Computed values

When Fe7Cr6 (R-3m) (-1% biaxial strain in the (0001) plane) is calculated with PBEsol, the a-axis lattice constant is 4.450 angstrom, the c-axis lattice parameter is 24.11 angstrom, the mass density is 8.470 g/cm^3, the mean nearest-neighbour (NN) spacing is 2.289 angstrom, the min. Fe–1NN distance is 2.190 angstrom and the maximum distance from Fe to its first-shell neighbors is 2.666 angstrom.

When Mg2Cd2ZnSe5 (Imm2) (on the lattice of Mg2Cd2ZnS5) is calculated with r2SCAN, the mean nearest-neighbour (NN) spacing is 2.438 angstrom and the mean distance d_avg of the 4 nearest atoms from the Se site is 2.466 angstrom.

When In3ScO6 (R-3, no. 148) (on the lattice of Y3ScO6) is calculated with LAK, the electron effective mass is 0.25 m0.

When Mo5Cr (C2/m, no. 12) is calculated with r2SCAN+rVV10, the calculated energy band gap is 0.0 eV.